| formula | symmetry | method | formation energy [eV/atom] |
|---|---|---|---|
| orthorhombic ZnSnN2 | Pna21 | HSE06 | 0.0 |